r²SCAN run on amorphous InGaZnO4 (cooled at 270 K/ps), O atom (bonded to 2 In and 1 Ga; 3.78 Å from the defect) at an O vacancy holding one H (charge +1; as H on metal; the missing O was bonded to 2 In and 1 Ga; nearest metals Ga at 1.9 Å, In at 2.1 Å, In at 2.5 Å, Ga at 3.5 Å and In at 3.5 Å) (remark: not checked against measurements; a learned potential made the glass; without the cell's charged background, about 0.2 eV higher per unit of positive charge; with the core hole its sign may differ) finished: initial-state ΔBE(O 1s) vs. the O mean in the defect-free film = 0.00 eV, initial-state O 1s core-level binding energy shift relative to the same atom in the defect-free structure = 0.07 eV
r²SCAN run on amorphous 3:1:2 indium-gallium-zinc oxide, O atom (bonded to 2 In and 1 Ga; 3.11 Å from the defect) at interstitial H (charge -1; as H on metal; nearest metals In at 1.7 Å, Ga at 2.9 Å, In at 3.0 Å, In at 3.4 Å and In at 3.4 Å) (remark: not checked against measurements; a learned potential made the glass; usually not the lowest form at this charge; without the cell's charged background, about 0.2 eV higher per unit of positive charge; with the core hole its sign may differ) finished: initial-state ΔBE(O 1s) vs. the O mean in the defect-free film = -0.34 eV, initial-state O 1s core-level binding energy shift relative to the same atom in the defect-free structure = 0.09 eV
r²SCAN run on amorphous In-Zn mixed oxide with a molar In-to-Zn ratio of 1:3, O atom (bonded to 1 In and 2 Zn; 1.50 Å from the defect) at interstitial H (charge -1; as a hydroxyl; nearest metals Zn at 2.3 Å, Zn at 2.4 Å, In at 2.7 Å, Zn at 2.7 Å and Zn at 2.8 Å) (remark: not checked against measurements; a learned potential made the glass; it may ionize in a larger cell; metals trap two of the electrons, and in HSE06 such forms are almost never as stable as charge +1; without the cell's charged background, about 0.2 eV higher per unit of positive charge; with the core hole its sign may differ) finished: initial-state ΔBE(O 1s) vs. the O mean in the defect-free film = 0.01 eV, initial-state O 1s core-level binding energy shift relative to the same atom in the defect-free structure = 0.15 eV
r²SCAN run on amorphous 1:1:2 indium-gallium-zinc oxide, O atom (bonded to 1 Ga and 2 Zn; 3.69 Å from the defect) at interstitial H (charge +1; as a hydroxyl; nearest metals Ga at 2.5 Å, Zn at 2.6 Å, Zn at 2.6 Å, Ga at 2.7 Å and In at 2.7 Å) (remark: not checked against measurements; a learned potential made the glass; without the cell's charged background, about 0.2 eV higher per unit of positive charge; with the core hole its sign may differ) finished: initial-state ΔBE(O 1s) vs. the O mean in the defect-free film = -0.33 eV, initial-state O 1s core-level binding energy shift relative to the same atom in the defect-free structure = 0.26 eV
r²SCAN run on amorphous 10:1:1 indium-gallium-zinc oxide, O atom (bonded to 2 In and 2 Ga; 3.97 Å from the defect) at interstitial H (charge -1; as H on metal; nearest metals In at 1.9 Å, In at 2.2 Å, In at 2.6 Å, In at 3.2 Å and In at 3.3 Å) (remark: not checked against measurements; a learned potential made the glass; usually not the lowest form at this charge; without the cell's charged background, about 0.2 eV higher per unit of positive charge; with the core hole its sign may differ) finished: initial-state ΔBE(O 1s) vs. the O mean in the defect-free film = -0.33 eV, initial-state O 1s core-level binding energy shift relative to the same atom in the defect-free structure = -0.01 eV
r²SCAN run on amorphous 4:2:3 indium-gallium-zinc oxide, O atom (bonded to 4 In; 3.00 Å from the defect) at interstitial H (charge +1; as a hydroxyl; nearest metals In at 2.7 Å, Ga at 2.7 Å, In at 2.8 Å, In at 2.8 Å and Ga at 3.2 Å) (remark: not checked against measurements; a learned potential made the glass; without the cell's charged background, about 0.2 eV higher per unit of positive charge; with the core hole its sign may differ) finished: initial-state ΔBE(O 1s) vs. the O mean in the defect-free film = 0.35 eV, initial-state O 1s core-level binding energy shift relative to the same atom in the defect-free structure = 0.01 eV
r²SCAN run on amorphous In-Zn mixed oxide with a molar In-to-Zn ratio of 1:1, O atom (bonded to 3 In and 1 Zn; 2.74 Å from the defect) at interstitial H (charge +1; as a hydroxyl; nearest metals Zn at 2.2 Å, Zn at 2.4 Å, Zn at 2.5 Å, In at 2.6 Å and In at 2.7 Å) (remark: not checked against measurements; a learned potential made the glass; includes a lasting rearrangement of the glass; without the cell's charged background, about 0.2 eV higher per unit of positive charge; with the core hole its sign may differ) finished: initial-state ΔBE(O 1s) vs. the O mean in the defect-free film = 0.45 eV, initial-state O 1s core-level binding energy shift relative to the same atom in the defect-free structure = 0.04 eV
r²SCAN run on amorphous 1:3:2 indium-gallium-zinc oxide, O atom (neighbours Ga at 1.88 Å (which has 5 O), Zn at 2.01 Å (4 O), Zn at 2.02 Å (4 O), Ga at 2.07 Å (4 O); 2.43 Å from the defect) at interstitial H (charge -1; as H on metal; nearest metals Ga at 1.5 Å, Zn at 2.6 Å, Ga at 3.0 Å, Ga at 3.0 Å and Ga at 3.1 Å) (remark: not checked against measurements; a learned potential made the glass; usually not the lowest form at this charge; without the cell's charged background, about 0.2 eV higher per unit of positive charge; with the core hole its sign may differ) finished: initial-state ΔBE(O 1s) vs. the O mean in the defect-free film = -0.06 eV, initial-state O 1s core-level binding energy shift relative to the same atom in the defect-free structure = -1.00 eV
r²SCAN run on amorphous Ga-Zn oxide (Ga:Zn = 1:2), O atom (bonded to 1 Ga and 2 Zn; 3.03 Å from the defect) at an O vacancy (charge 0; the missing O was bonded to 2 Ga and 2 Zn; nearest metals Ga at 1.6 Å, Ga at 1.7 Å, Zn at 2.6 Å, Zn at 2.8 Å and Zn at 3.3 Å) (remark: not checked against measurements; a learned potential made the glass; includes a lasting rearrangement of the glass; with the core hole its sign may differ) finished: initial-state ΔBE(O 1s) vs. the O mean in the defect-free film = -0.80 eV, initial-state O 1s core-level binding energy shift relative to the same atom in the defect-free structure = -0.31 eV
r²SCAN run on amorphous In-Ga oxide (In:Ga = 1:2), O atom (bonded to 3 Ga; 3.86 Å from the defect) (the higher in shift of 2 such) at interstitial H (charge -1; as H on metal; nearest metals Ga at 1.5 Å, In at 3.0 Å, In at 3.0 Å, Ga at 3.1 Å and Ga at 3.2 Å) (remark: not checked against measurements; a learned potential made the glass; usually not the lowest form at this charge; without the cell's charged background, about 0.2 eV higher per unit of positive charge; with the core hole its sign may differ) finished: initial-state ΔBE(O 1s) vs. the O mean in the defect-free film = 0.62 eV, initial-state O 1s core-level binding energy shift relative to the same atom in the defect-free structure = 0.01 eV
r²SCAN run on amorphous Ga-Zn oxide (Ga:Zn = 2:1), O atom (bonded to 3 Ga; 2.53 Å from the defect) at interstitial H (charge -1; as H on metal; nearest metals Ga at 1.7 Å, Ga at 1.8 Å, Ga at 3.2 Å, Ga at 3.3 Å and Ga at 3.6 Å) (remark: not checked against measurements; a learned potential made the glass; usually not the lowest form at this charge; includes a lasting rearrangement of the glass; without the cell's charged background, about 0.2 eV higher per unit of positive charge; with the core hole its sign may differ) finished: initial-state ΔBE(O 1s) vs. the O mean in the defect-free film = 0.28 eV, initial-state O 1s core-level binding energy shift relative to the same atom in the defect-free structure = -0.35 eV
r²SCAN run on amorphous 1:1:4 indium-gallium-zinc oxide, O atom (bonded to 1 Ga and 2 Zn; 3.27 Å from the defect) at an O vacancy holding one H (charge -1; as H on metal; the missing O was bonded to 4 Zn; nearest metals Zn at 1.9 Å, Zn at 2.1 Å, Zn at 2.1 Å, Zn at 2.8 Å and Zn at 3.0 Å) (remark: not checked against measurements; a learned potential made the glass; it may ionize in a larger cell; metals trap two of the electrons, and in HSE06 such forms are almost never as stable as charge +1; without the cell's charged background, about 0.2 eV higher per unit of positive charge; with the core hole its sign may differ) finished: initial-state ΔBE(O 1s) vs. the O mean in the defect-free film = -0.15 eV, initial-state O 1s core-level binding energy shift relative to the same atom in the defect-free structure = 0.05 eV